First-principles data

Within PBEsol, Na$_2$ScSbSe$_2$S$_2$ [P2/m] is found to have a volume of 22.5 Å³ per atom.

Within PBEsol, Y3Cu4Ge4 [Immm] is found to have a volume of 17.0 Å³ per atom.

Within LDA, Cu4Pb2SSeTe4 [#8] is found to have a density of states within about 0.4 eV of the Fermi level of 0.557 states/eV per atom.

Cd6S3SeTe2 [Cm] was studied in PET-MAD-S 1.6 (machine-learned potential) (remark: without LO-TO splitting), where its highest zone-center phonon frequency equals 271 cm⁻¹.